- Ga2Ni6Y3 (Im-3m, no. 229): r2SCAN magnetic moment 0.00 Bohr magnetons per atom
- La3InTe6 (P21212): r²SCAN+rVV10 calculated electronic band gap 0.55 eV